Simulation summary

Co7Si (Fmm2, #42) by r²SCAN → bulk modulus B0 214 GPa
calcium magnesium dioxide (Pmmn, #59) by r²SCAN → bulk modulus B0 136 GPa
TlGeTe (R-3m, #166) by r2SCAN+rVV10 → bulk modulus B0 29 GPa
Ti4MnC3 (P63/mmc, #194) by r²SCAN → bulk modulus B0 139 GPa
Ni2Pd2Au (P-3m1, #164) by r²SCAN → bulk modulus B0 170 GPa
HoIr2 (Fd-3m) by r²SCAN → bulk modulus B0 220 GPa
CaMn2F6 (Pbcn, #60) by r2SCAN+U → bulk modulus B0 69 GPa
Co2VO5 (Cc, #9) by r2SCAN+U → bulk modulus B0 164 GPa